Calculated properties

- Y3Mg3Rh2Ga [P-62m]: r2SCAN ⟨V_Bader⟩(Y) 17.1 Å³, ⟨V_Bader⟩(Mg) 7.5 Å³, ⟨V_Bader⟩(Rh) 38.0 Å³, ⟨V_Bader⟩(Ga) 40.8 Å³